Simulation summary

| Crystal | Symmetry | Theory | Computed minimum vertical gap between the valence and conduction bands [eV] | Computed Eg (with SOC) [eV] |
|---|---|---|---|---|
| ClGaGe | Cmcm, No. 63 | DFT-HSE06 | 1.05 | 1.05 |